Computed values

Task: estimate the r2SCAN result for an O atom (bonded to 3 Ga; 2.85 Å from the defect) at an O vacancy holding one H (charge -1; as H on metal; the missing O was bonded to 3 Ga; nearest metals Ga at 1.4 Å, In at 2.1 Å, Zn at 2.4 Å, Ga at 3.3 Å and Ga at 3.4 Å) in amorphous indium gallium zinc oxide with an atomic ratio of In:Ga:Zn = 1:3:2 (remark: not checked against measurements; a learned potential made the glass; metals trap two of the electrons, and in HSE06 such forms are almost never as stable as charge +1; without the cell's charged background, about 0.2 eV higher per unit of positive charge; with the core hole its sign may differ).
Answer: initial-state O 1s core-level binding energy shift relative to the O average in the defect-free film 0.33 eV and defect-induced initial-state shift in the O 1s binding energy of the same atom -0.23 eV

Task: estimate the ωB97M-V/SMD//B3LYP-D4 result for the aqueous oxidation of the Ge-Te bond of GeH2(OH)-TeGeH3 (a cluster model of GeTe) by H2O2 (3 further explicit waters, etchant at 1 mol/L, multistep oxidation) (remark: this method missed its lab check; probably too high, as this functional overestimates saddles with a long O-O bond).
Answer: electronic energy of the first transition state relative to the separated reactants (Te-O forms, O-O breaks and H transfer) 70.0 kJ/mol

Task: estimate the r2SCAN result for the Σ75 (7-51)[11-2] symmetric tilt grain boundary in diamond-cubic C (remark: from thin grains and few k-points, so it can be tenths of an eV off; the cell has a built-in field).
Answer: calculated band-gap energy 4.66 eV

Q: What does HSE06//r2SCAN+rVV10 give for initially bare anatase TiO2(101), after replacing 1.7 O per nm² by 2 F each (1.16 nm² cell)?
A: The energy of the slab's highest occupied electronic state, with the vacuum level at zero is -9.25 eV and the LUMO energy of the slab with respect to the vacuum level is -5.36 eV.

Task: estimate the PBEsol result for layered hexagonal GaN co-doped with 25 cat% Zn and 25 cat% Ti, held flat (fully relaxed, single Ga24Zn12Ti12N48 SQS) (remark: not checked against measurements).
Answer: energy relative to the wurtzite-type (B4) structure 211.6 meV per formula unit

Task: estimate the HSE06 result for P on Si's site next to P on Si's site in beta-Si3N4 (P63/m) (in its lowest form at each charge) (remark: the pair may not be bound; not checked against measurements).
Answer: (+2/0) defect level above the top of the valence band 2.89 eV, pressure dependence of the (+2/0) level above E_V, d(E_T − E_V)/dP 13 meV/GPa and pressure coefficient of the (+2/0) transition level relative to the conduction band, as depth below the CBM 0 meV/GPa

Q: What does r2SCAN ΔSCF on r2SCAN+rVV10 geometries give for a surface Si atom (bonded to 3 Si, and to F of the adsorbate; 0.3 Å below the adsorbate-free surface's top heavy atom) beside reacted HF (split into F (on Si) and H (on Si)) on Si(100)-p(2×2) (clean, buckled dimers) (at a coverage of 0.85/nm²) (remark: other products may be lower)?
A: The Si 2p3/2 binding energy (referenced to the vacuum level of the adsorbate-free surface, calibrated to one measured line) is 105.54 eV, the Si 2p3/2 binding energy shift relative to the substrate peak is 1.30 eV, the initial-state Si 2p3/2 chemical shift referenced to the substrate signal is 0.90 eV and the ΔBE_final(Si 2p3/2) vs. substrate peak is 0.40 eV.

Q: What does HSE06 give for a germanium dopant on an arsenic site in cubic boron monoarsenide (F-43m) (charge state -1)?
A: The Ge self-force constant (same in all directions) is 19.6 eV/Å².

Q: What does a collision-limit estimate on ωB97M(2)//PBE0-D3(BJ) give for the gas-phase reaction Bi(NEt2)3 → Bi(NEt2)2 + NEt2 (remark: not checked against measurements)?
A: The log10 of an upper bound on the high-pressure rate constant in s⁻¹ at 200 °C is -0.5, the log10 of an upper bound on the high-pressure rate constant in s⁻¹ at 300 °C is 3.2 and the log10 of an upper bound on the high-pressure rate constant in s⁻¹ at 400 °C is 5.8.

Task: estimate the r2SCAN on r2SCAN+rVV10 geometries result for an O atom (in C3H11HfO6Ti; bonded to C and Ti; one of 2 alike) of the adsorbed product of the step Hf-O-H* + Ti(OMe)4 → Hf-O-Ti(OMe)3* + MeOH (earlier: HfCl4 binds at O-H and loses Cl as HCl, then H2O replaces the grafted group's Cl with OH, releasing HCl (three times)) on hydroxylated α-cristobalite SiO2(101) (single silanols, 4.9 OH/nm²) (at a coverage of 0.61/nm²) (remark: the product may have lower forms).
Answer: net Bader charge of the oxygen atom in the ground state -1.16 e, Bader charge of O with the core hole (hole charge included) -0.69 e, Bader electron gain ΔN of the adsorbate in response to core ionization (overestimates the transferred charge) 0.08 and spread of the O 1s initial-state shifts across like atoms (highest minus lowest) 0.14 eV

Q: What does HSE06 on r2SCAN geometries give for a Zn atom (bonded to 3 O and 1 H; to 3 O without the defect; 1.87 Å from the defect) at interstitial H (charge -1; as H on metal; nearest metals In at 1.9 Å, Zn at 1.9 Å, In at 2.3 Å, Ga at 3.1 Å and In at 3.3 Å) in amorphous InGaZnO4 of low density (4.75 g/cm³) (remark: such values missed their lab check; a learned potential made the glass; usually not the lowest form at this charge; includes a lasting rearrangement of the glass; the sign means little, as η is near 1)?
A: The ⁶⁷Zn C_Q is -37.8 MHz.

Task: estimate the harmonic transition-state theory on rev-vdW-DF2 result for the surface reaction Al(N(CH3)2)(CH3)(ads) → Al(CH3)(ads) + N(CH3)2(ads) on the Al termination of Al3Ti(110) (remark: this method missed its lab check on barriers).
Answer: log₁₀ of the forward rate constant k_f (s⁻¹) at 200 °C 5.1, log₁₀ of the forward rate constant k_f (s⁻¹) at 300 °C 6.5, log₁₀ of the forward rate constant k_f (s⁻¹) at 400 °C 7.5 and log10 of the reverse rate coefficient in s⁻¹ per surface site at 300 °C, for unit coverages of the reacting species 8.0

Q: What does PBEsol give for the vacancy-mediated Si self-diffusion jump in lutetium monosilicide (Cmcm) (jump distance 3.75 Å, fractional displacement (0, 0, -1)) (remark: not checked against measurements)?
A: The activation barrier for the jump is 3.56 eV.

Q: What does PBE0-D3(BJ)/SMD//B3LYP-D4 with no outer waters give for the aqueous conversion of [Mn(CH2N5)(H2O)5]⁺ (octahedral, sextet, ligand bound by 1 ring N) to [Mn(CH2N5)(H2O)4]⁺ (trigonal bipyramidal, sextet, ligand bound by 1 ring N) (balanced by liquid water; ligand, in any protonation state: 5-aminotetrazolate) (remark: not checked against measurements)?
A: The standard ΔG at 25 °C is 12.3 kJ mol⁻¹.

Q: What does rev-vdW-DF2//r2SCAN+rVV10 give for AlMe3 adsorbed on AlN(0001), with OH on three in four of the top Al atoms and H2O on the rest (molecular adsorption, coverage 1.00 nm⁻²) (remark: not checked against measurements; the slab has an unscreened polarization field; the surface is metastable, as it has a lower form)?
A: The adsorption energy with respect to half a free trimethylaluminum dimer is -0.71 eV.

Task: estimate the LAK on r2SCAN geometries result for an O atom (bonded to 1 Ga and 3 Zn; 3.18 Å from the defect) at interstitial H (charge -1; as H on metal; nearest metals Zn at 1.6 Å, Ga at 2.2 Å, Ga at 2.4 Å, Ga at 2.9 Å and Ga at 3.0 Å) in non-crystalline Ga-Zn oxide of metal composition Ga:Zn = 1:1 (remark: such values missed their lab check; a learned potential made the glass; usually not the lowest form at this charge).
Answer: C_Q(¹⁷O) 2.08 MHz

Task: estimate the LDA on r2SCAN+rVV10 geometries result for a free-standing (101) slab of tetragonal (P42/nmc) ZrO2 with 6 cation layers (indexed on a 3.6 × 3.6 × 5.2 Å cell, bare, doped with 1 Ge for Zr per 45 Å² cell, dopants in the second cation layer) (remark: not checked against measurements).
Answer: solution energy (rutile GeO2 consumed, monoclinic ZrO2 formed) 0.234 eV per Ge and vacuum-level step change ΔΔE_vac (doped minus undoped, dopant side minus opposite side) -0.20 eV

Task: estimate the PBEsol on rescaled r2SCAN geometries result for (311) cleavage of copper (Fm-3m) (cleaved between atomic layers spaced 1.08 Å apart) (remark: not checked against measurements).
Answer: relaxed cleavage energy (sum over both faces, 1×1 cell) 3.87 J/m^2, sum of the unrelaxed surface energies of the two cleavage faces (γ_1 + γ_2) 3.98 J/m^2 and ideal cleavage strength (rigid separation, estimated at the opening where the r2SCAN stress peaks) 24.4 GPa

Q: What does harmonic transition-state theory on optB88-vdW//rev-vdW-DF2 give for the reaction Al(Me-amd)(CH3)* → Al(Me-amd)* + CH3* on Ru(0001) (Me-amd: N,N'-dimethylacetamidinate) (remark: the same calculation in rev-vdW-DF2 missed its lab check on barriers; no saddle, as the path falls straight to the products)?
A: The log₁₀ of the forward rate constant k_f (s⁻¹) at 200 °C is 9.2, the log₁₀ of the forward rate constant k_f (s⁻¹) at 300 °C is 10.0, the log₁₀ of the forward rate constant k_f (s⁻¹) at 400 °C is 10.3 and the log10 of the reverse rate coefficient in s⁻¹ per surface site at 300 °C, for unit coverages of the reacting species is 13.1.

Q: What does DD-PBE0 give for V_O in a-In-Ga-Zn-O (In:Ga:Zn = 1:3:6) (remark: a learned potential made the glass; may be too deep; leaves out levels buried in the valence band; some of its traps are shallow in r2SCAN, and may ionise in a larger cell)?
A: The σ_sites of the occupied KS defect level, charge 0 is 0.47 eV.

Q: What does r2SCAN give for a vanadium dopant on an aluminum site in Al7BN8 (Cm) (atomically ordered alloy, substitution at the 4b Wyckoff site, 4 neighbouring N atoms, average site–N distance 1.90 Å)?
A: The unpaired electron number in the q = +2 state is 0.0, the unpaired electron number in the q = +1 state is 1, the unpaired electron number in the q = 0 state is 2, the unpaired electron number in the q = -1 state is 3, the unpaired electron number in the q = -2 state is 2 and the V local moment for q = +1 (PAW sphere) is 0.95 Bohr magnetons.

Task: estimate the transition-state theory on RPBE with r2SCAN+rVV10's prefactor result for a single Cu adatom on W(110) under 1.5% of biaxial compression (remark: not checked against measurements).
Answer: single-path hopping rate in the most favourable direction at 25 °C 5.3e+07 s⁻¹, single-path hopping rate in the most favourable direction at 100 °C 3.8e+08 s⁻¹, single-path hopping rate in the most favourable direction at 250 °C 3.6e+09 s⁻¹ and single-path hopping rate in the most favourable direction at 400 °C 1.2e+10 s⁻¹

Q: What does r2SCAN+rVV10 give for polar orthorhombic (Pca21) ZrO2 with Gd on 6.25% of the cation sites and compensating vacancies on 1.56% of the O sites ((111) film at +1% biaxial strain, one quasi-random Zr30Gd2O63 cell, uniform polarization reversal through the tetragonal structure) (remark: the tetragonal structure is distorted)?
A: The mean anion shift relative to the cation sublattice is 0.501 Å and the effective charge of an anion over its travel is -1.99 e.

Q: What does HSE06 on r2SCAN geometries give for an O atom (bonded to 3 Ga at 1.84 to 1.97 Å) in amorphous Ga2O3 (defect-free, quenched sample 3) (remark: such values missed their lab check; a learned potential made the glass)?
A: The C_Q(¹⁷O) is 5.79 MHz.

Q: What does r2SCAN+rVV10//rev-vdW-DF2 give for acac loss from adsorbed SiHOC(CH3)(CHC(CH3)(O)), giving acac* + SiH*, on Co/Si-terminated CoSi(100) (acac: acetylacetonate) (remark: not checked against measurements; the slab's lower magnetic state isn't used)?
A: The reaction energy with each species adsorbed separately is 0.43 eV.

Q: What does PBE0-D3(BJ)//ωB97X-D3(BJ) give for the gas-phase protolysis TiI4 + N2H4 → Ti(NH2NH)I3 + HI (remark: the same calculation in ωB97M-V missed its lab check on transition metals' reaction enthalpies)?
A: The enthalpy change of the reaction at 298 K is -7.9 kJ mol⁻¹.

Q: What does r2SCAN on r2SCAN+rVV10 geometries give for a free-standing (001) film of 6 cation layers cut from polar orthorhombic (Pca21) Hf0.5Zr0.5O2 (polar axis c, Hf and Zr in alternate planes, with 1 × (O replaced by N on the positive face and H⁺ added on the negative face) per 26 Å² cell) (remark: not checked against measurements; rough, as the bare film leaves this phase)?
A: The energy change ΔE on adding charges to the faces of the bare film by uptake of NH3 and loss of H2O (per pair, negative when favoured) is 2.721 eV.

Task: estimate the ωB97X-D3(BJ) result for gaseous LaCl3(NHMe2)⁻ (doublet, anion of: trichloro(dimethylamine)lanthanum).
Answer: q_Hirshfeld(La) 0.22 e, minimum Hirshfeld charge on a single Cl atom -0.43 e, max. Hirshfeld charge on one Cl atom -0.42 e, Hirshfeld charge on the dimethylamine ligand 0.06 e, Hirshfeld spin population ρ_spin(La) 0.90 and spin population (Hirshfeld) of each chlorine atom 0.02

Q: What does HISS give for SiO2/Si(110) interface with a nearby oxygen vacancy (interface 1, depth 3.5 Å into a-SiO2, 2 silicon neighbors) (remark: one site in one model; shallow levels aren't counted)?
A: The charge state stable for all Fermi levels in the Si band gap is 0.00 e.

Q: What does r2SCAN give for an In atom (bonded to 5 O; 3.84 Å from the defect) at interstitial H (charge +1; as a hydroxyl; nearest metals Ga at 2.4 Å, In at 2.6 Å, In at 2.9 Å, In at 3.1 Å and In at 3.3 Å) in amorphous indium gallium zinc oxide with an atomic ratio of In:Ga:Zn = 10:1:1 (remark: not checked against measurements; a learned potential made the glass; includes a lasting rearrangement of the glass; without the cell's charged background, about 0.2 eV higher per unit of positive charge; with the core hole its sign may differ)?
A: The initial-state In 1s core-level binding energy shift relative to the In average in the defect-free film is -0.24 eV and the defect-induced initial-state shift in the In 1s binding energy of the same atom is -0.18 eV.

Q: What does HSE06 on r2SCAN geometries give for an O atom (bonded to 1 In, 1 Ga and 2 Zn at 1.82 to 2.53 Å) in amorphous indium gallium zinc oxide with an atomic ratio of In:Ga:Zn = 1:1:4 (defect-free, melt-quenched sample 4) (remark: such values missed their lab check; a learned potential made the glass)?
A: The C_Q(¹⁷O) is -3.76 MHz.

Q: What does r2SCAN+rVV10 on rescaled r2SCAN geometries give for interstitial S in Al3Sc (Pm-3m) (most stable site, S next to 5 Al, host Al displaced off the lattice sites, S taken from S2 gas) (remark: not checked against measurements)?
A: The dissolution energy neglecting zero-point vibrations is 1.32 eV and the zero-point-corrected dissolution energy (zero-point term from r²SCAN) is 1.33 eV.